[r2SCAN meta-GGA] zinc-blende GaP in F-43m (remark: doubtful: it includes the strain energy of another functional's geometry): E − EWZ = -10.27 meV atom⁻¹
[SevenNet-l3i5 (machine-learned potential)] ordered Si₀.₅Ge₀.₅ in Pm, No. 6: E − EWZ = -37.25 meV atom⁻¹
[r2SCAN+rVV10] BP in Fmm2, No. 42: E − EWZ = 415.7 meV atom⁻¹
[r2SCAN+D3(BJ)] NaCl-type CdS: E − EWZ = 48.09 meV atom⁻¹
[PBE+D3(BJ)] AlN in P63/mmc, started as NiAs type (remark: doubtful: it includes the strain energy of another functional's geometry): E − EWZ = 271.8 meV atom⁻¹
[r2SCAN meta-GGA] 6H-ZnS, initial space group P63mc, form 2 (remark: doubtful: it includes the strain energy of another functional's geometry): E − EWZ = -1.47 meV atom⁻¹
[r2SCAN meta-GGA] InN in P6₃/mmc, No. 194: E − EWZ = 356.7 meV atom⁻¹
[MACE-MPA-0 (machine-learned potential)] zinc-blende GaN: E − EWZ = 12.98 meV atom⁻¹